According to HSE06 on r2SCAN geometries, a Zn atom (bonded to 4 O; to 5 O without the defect; 3.78 Å from the defect) at interstitial H (charge -1; as H on metal; nearest metals Ga at 1.5 Å, Zn at 2.1 Å, Ga at 2.7 Å, Zn at 2.9 Å and Ga at 3.1 Å) in amorphous oxide of Ga and Zn in the atomic ratio 1:1 (remark: such values missed their lab check; a learned potential made the glass; usually not the lowest form at this charge) has a quadrupole coupling C_Q of ⁶⁷Zn of 41.7 MHz. According to ωB97X-D3(BJ), the exit-channel complex of the protolysis Co(CH2CHCH2)(CO)3(g) + H2O2(g) → Co(OOH)(CO)3(g) + CH3CHCH2(g) (singlet state) has a Co-C distance (bond that the reaction breaks) of 2.09 Å, a Co-C Mayer bond order (bond that the reaction breaks) of 1.15, a H-O distance (bond that the reaction breaks) of 4.69 Å, a H-O Mayer bond order (bond that the reaction breaks) of 0.00, a Co-O distance (bond that the reaction forms) of 1.90 Å and a Co-O Mayer bond order (bond that the reaction forms) of 0.84. According to PBE0-D3(BJ) on r2SCAN+rVV10 geometries, the reaction As-As + H2 → As-H + H-As of one molecule with one As-As bond in amorphous As2Se3 (at one 2.51 Å bond picked for a low transition state and as typical, with the attacked As bonded to 1 Se and 2 As, and the leaving As to 2 Se and 1 As at angles of 89° and 107° to the bond) (remark: not checked against measurements; a learned potential made the glass) has an energy of the molecule beside the bond before it reacts (relative to the free gas and the empty glass) of 0.02 eV. According to rev-vdW-DF2, an ordered monolayer of the amine C12H27N (R-NH2 → RNH2*, R = dodecyl) on clean aluminum (111) surface (packing density 4.84 molecules/nm², 1 per supercell) (remark: not checked against measurements) has a work function of the uncoated surface of 4.32 eV. At the r2SCAN on HSE06 geometries level, In on Hf's site next to Sc on Hf's site in monoclinic HfO2 (space group P21/c) (charge -1, spin 1/2, about C1 symmetry, nucleus: O with 2 Hf at 2.05 to 2.07 Å and 1 Sc at 2.15 Å, 2.4 Å from the atom with the most spin) (remark: a lower, rearranged state exists) shows a quadrupole coupling eQVzz/h of ¹⁷O of -3.79 MHz and a net spin on the atom (in its Voronoi cell) of 0.236 electrons. At the transition-state theory on r2SCAN+rVV10 level, the reaction Ge-O + NH3 → Ge-NH2 + H-O of one molecule with one Ge-O bond in amorphous GeO2 (at one 1.76 Å bond picked for a low product, with the attacked Ge bonded to 4 O, and the leaving O to 2 Ge at an angle of 142° to the bond) (remark: not checked against measurements; a learned potential made the glass; no tunnelling or back reaction) shows a log10 of the prefactor in s⁻¹ (including the zero-point term, 900 °C) of 12.9. At the r2SCAN+rVV10 level, the etch step (*N)2(*NH)Zr(NH2) + HF(g) + H2O(g) → (*N)2(*NH)ZrF + H2O(g) + NH3(g) (HF replacing NH2, with H2O as the proton's relay; Zr in place of the reacting Si atom; the site also has a dative bond to *NH) on (0001) surface of β-Si3N4 terminated by NH2 (6.0 nm⁻²) and NH (6.0 nm⁻²) (cell area 1.50 nm²) shows a change in the cell's outward dipole (after the step, with any gaseous product gone, from the surface before the step) of -0.22 e Å. According to DFT-HSE06, Ru on the In site in InAl3P4 (space group P-43m, #215) (chemically ordered alloy) has a distance from the Ru atom to its nearest neighbour, P (charge +1) of 2.28 Å, a displacement of the Ru atom from the lattice site (charge +1) of 0.02 Å, a distance from the Ru atom to its nearest neighbour, P (charge 0) of 2.30 Å, a displacement of the Ru atom from the lattice site (charge 0) of 0.09 Å, a distance from the Ru atom to its nearest neighbour, P (charge -1) of 2.33 Å and a displacement of the Ru atom from the lattice site (charge -1) of 0.00 Å.